Calculated properties

Crystal  Space group  Case  Method  Remark  Result
clean InP(110) surface  -  F atom (in F5W; bonded to W; F-W 1.88 Å) of the adsorbed product of the step WF6 → WF5* + F*, surface concentration Γ = 0.68 nm⁻²  r2SCAN on r2SCAN+rVV10 geometries  the product may have lower forms; less sure, as electrons probably drifted into a level that the hole pulls down  Bader charge of F (with the core hole, counting its charge) 0.04 e; adsorbate's gain of Bader electrons with the core hole (which overstates the charge transfer) 0.64
Ir(111) surface with a 1/4 ML (2×2) oxygen overlayer in fcc hollow sites  -  F atom (bonded to S; F-S 1.65 Å; one of 2 alike) of intact adsorbed SF4, surface concentration Γ = 0.98 nm⁻²  r2SCAN on r2SCAN+rVV10 geometries  at best metastable, as a reacted form is lower  Bader charge of F (ground state) -0.66 e; Bader charge of F (with the core hole, counting its charge) 0.01 e; adsorbate's gain of Bader electrons with the core hole (which overstates the charge transfer) 0.54
amorphous HfO2 surface at a coverage of 6.7 OH per nm²  -  F atom (in CHF2; bonded to C, and to Hf of the surface) of reacted CF2 (turned into CHF2 (with H from the slab, on Hf and O)), surface concentration Γ = 0.84 nm⁻²  r2SCAN on r2SCAN+rVV10 geometries  one small patch, and a learned potential made the glass; other products may be lower  Bader charge of F (ground state) -0.66 e; Bader charge of F (with the core hole, counting its charge) 0.04 e; adsorbate's gain of Bader electrons with the core hole (which overstates the charge transfer) 0.23
Nb2N  P-31m, #162  F bound to the N vacancy, lowest-energy N site, F coordinated to 6 Nb  r²SCAN  -  Bader charge of F -0.89 e; Bader volume of F 8.5 Å³
an extra F atom in amorphous W36Si14N50  -  in one cell, at the most stable site, with nearby atoms Si 1.64, W 2.22, N 2.58 Å away  r²SCAN  a most stable site has a host atom moved to another place, and a lower one may have been missed; a learned potential made the glass  Bader charge of F -0.86 e; rough partial volume of F 9.1 Å³; largest displacement of a host atom (one of N) 2.05 Å
rhombohedral LaAlO3  -  F on the O site paired with an interstitial H atom, charge 0, atom: F with 1 Al at 1.85 Å, 1 O at 2.34 Å and 3 La at 2.35 to 3.13 Å, part of the defect  r²SCAN  -  Bader charge of F (ground state) -0.88 e
bare monoclinic ZrO2(-111)  -  F atom (bonded to C; F-C 1.31 Å; one of 2 alike) of intact adsorbed hexafluorobutadiene, coverage 0.75 per nm²  r2SCAN on r2SCAN+rVV10 geometries  at best metastable, as a reacted form is lower  Bader charge of F (ground state) -0.65 e; Bader charge of F (with the core hole, counting its charge) 0.07 e; adsorbate's gain of Bader electrons with the core hole (which overstates the charge transfer) 0.18
CaF2  Fm-3m, #225  Na on the Ca site paired with an interstitial H atom, charge 0, atom: F with 1 H at 1.13 Å, 1 F at 2.26 Å, 3 Ca at 2.48 to 2.52 Å and 1 Na at 2.54 Å, 1.1 Å from the defect  r²SCAN  -  Bader charge of F (ground state) -0.81 e; change in the Bader charge of F (from the perfect crystal) 0.04 e
Zr  P63/mmc  F trapped at a vacancy, F next to 5 Zr  r²SCAN  -  Bader charge of F -0.89 e; Bader volume of F 10.9 Å³
clean (11-20) surface of the 4H polytype of SiC  -  F atom (bonded to Si of the surface) of reacted HF (split into F (on Si) and H (on C)), surface concentration Γ = 0.93 nm⁻²  r2SCAN on r2SCAN+rVV10 geometries  other products may be lower  Bader charge of F (ground state) -0.86 e; Bader charge of F (with the core hole, counting its charge) -0.04 e; adsorbate's gain of Bader electrons with the core hole (which overstates the charge transfer) 0.18
adsorbate-free β-Ga2O3(010)  -  F atom (in F4Mo; bonded to Mo; F-Mo 1.82 Å) of reacted MoF6 (split into F4Mo (on Ga and O) and 2 × F (on Ga)), surface concentration Γ = 0.73 nm⁻²  r2SCAN on r2SCAN+rVV10 geometries  the surface is metastable, as it has a lower form; other products may be lower; less sure, as electrons probably drifted into a level that the hole pulls down  Bader charge of F (with the core hole, counting its charge) 0.06 e; adsorbate's gain of Bader electrons with the core hole (which overstates the charge transfer) 0.48
hydroxylated anatase TiO2(001), with 4.7 terminal OH per nm²  -  F atom (bonded to 2 Ti of the surface) of reacted HF (split into F (on Ti) and H (on O)), coverage 0.78 per nm²  r2SCAN on r2SCAN+rVV10 geometries  the real surface's full reconstruction is left out; other products may be lower  Bader charge of F (ground state) -0.76 e; Bader charge of F (with the core hole, counting its charge) -0.03 e; adsorbate's gain of Bader electrons with the core hole (which overstates the charge transfer) 0.27
Ru(0001), with a quarter layer of O in hcp hollows (2×2)  -  F atom (bonded to S, and to Ru of the surface; one of 2 alike) of intact adsorbed SF4, coverage 0.99 per nm²  r2SCAN on r2SCAN+rVV10 geometries  at best metastable, as a reacted form is lower; a bond of the surface opens  Bader charge of F (ground state) -0.60 e; Bader charge of F (with the core hole, counting its charge) -0.01 e; adsorbate's gain of Bader electrons with the core hole (which overstates the charge transfer) 0.59; range of the initial-state F 1s shifts over the like atoms (highest less lowest) 0.29 eV
TiN(111), with a full layer of NH in the places of the next N  -  F atom (in F5W; bonded to W) of the adsorbed product of the step N-H* + WF6 → N-WF5* + HF, coverage 1.08 per nm²  r2SCAN on r2SCAN+rVV10 geometries  an idealized termination; the product may have lower forms; a charge-transfer final state, so the main line may lie higher  Bader charge of F (with the core hole, counting its charge) 0.02 e; adsorbate's gain of Bader electrons with the core hole (which overstates the charge transfer) 0.82
Si(100)-(2×1), with one NH2 and one H on each dimer, and every NH2 on the same side of the row  -  F atom (in C5H2F6O2; bonded to C; one of 6 alike) of reacted hexafluoroacetylacetone (enol) (inserted into a surface Si-Si bond), coverage 0.85 per nm²  r2SCAN on r2SCAN+rVV10 geometries  other products may be lower  Bader charge of F (ground state) -0.67 e; Bader charge of F (with the core hole, counting its charge) 0.06 e; adsorbate's gain of Bader electrons with the core hole (which overstates the charge transfer) 0.20; range of the initial-state F 1s shifts over the like atoms (highest less lowest) 0.36 eV
(0001)-oriented AlN with three-quarters of a monolayer of fluorine atoms, referenced to the topmost aluminum layer  -  surface F atom (bonded to Al, and to Al of the adsorbate; 0.1 Å below the adsorbate-free surface's top heavy atom) beside intact adsorbed AlMe3, surface concentration Γ = 1.00 nm⁻²  r2SCAN on r2SCAN+rVV10 geometries  the slab has an unscreened polarization field; a bond of the surface opens  Bader charge of F (ground state) -0.89 e; Bader charge of F (with the core hole, counting its charge) -0.07 e
TiB2  P6/mmm, #191  F bound to the B vacancy, F adjacent to 3 Ti and 4 B  r²SCAN  -  Bader charge of F -0.82 e; Bader volume of F 7.6 Å³
bare GaN(10-10)  -  F atom (in F3S; bonded to S; F-S 1.56 Å; one of 2 alike) of reacted SF6 (split into F3S (on N), F (on N) and 2 × F (on Ga)), coverage 1.01 per nm²  r2SCAN on r2SCAN+rVV10 geometries  other products may be lower; less sure, as electrons probably drifted into a level that the hole pulls down  Bader charge of F (with the core hole, counting its charge) 0.02 e; adsorbate's gain of Bader electrons with the core hole (which overstates the charge transfer) 0.34
OH-terminated bixbyite In2O3(111) with a bridging OH density of 3.4 nm⁻²  -  F atom (bonded to In of the surface; accepting 2 H bonds from O) of reacted HF (split into F (on In) and H (on O)), surface concentration Γ = 0.56 nm⁻²  r2SCAN on r2SCAN+rVV10 geometries  other products may be lower  Bader charge of F (ground state) -0.79 e; Bader charge of F (with the core hole, counting its charge) -0.01 e; adsorbate's gain of Bader electrons with the core hole (which overstates the charge transfer) 0.23
α-cristobalite SiO2(101) surface with 4.9 single silanol groups per nm²  -  F atom (in F4HO2W; bonded to W; accepting 2 H bonds from O; one of 4 alike) of the adsorbed product of the step O-WF5* + H2O2 → O-WF4(OOH)* + HF (earlier: WF6 binds at O-H and loses F as HF), surface concentration Γ = 0.61 nm⁻²  r2SCAN on r2SCAN+rVV10 geometries  the product may have lower forms  Bader charge of F (ground state) -0.68 e; Bader charge of F (with the core hole, counting its charge) 0.02 e; adsorbate's gain of Bader electrons with the core hole (which overstates the charge transfer) 0.15; range of the initial-state F 1s shifts over the like atoms (highest less lowest) 0.23 eV